a mean-field microkinetic model on RPBE//rev-vdW-DF2 (worse than guessing on published processes) predicts that Ru(CH2CHCHCH2)(CO)3 + O2 + NH3 thermal ALD of Ru on an Ru(0001) substrate, reactants dosed in the order listed (doses: 10 Pa for 2 s then 100 Pa for 10 s then 100 Pa for 10 s, with 5 s purges) (remark: this model missed its lab check; the precursor already loosens a ligand as it lands; the model has no sink for the precursor's carbon, so any that stays limits growth; no growth of Ru, with solid C favoured; that may be false, as this functional puts deposition too far uphill) has a net per-cycle Ru growth at 100 °C of 0.00 atoms/nm².